DFT results

[mTASK] RbMgCl3 (Pm-3m), neutral Cl vacancy, 40-atom cell: calculated largest spacing between adjacent energy levels near the Fermi level = 4.459 eV, calculated occupied-unoccupied gap = 3.246 eV